[revPBE] PbSrTi₂O₆ [#38]: mean atomic volume = 14.1 Å³/atom
[GGA-PBE] LiZn₃SbO₆ [#167]: me* = 0.20 m₀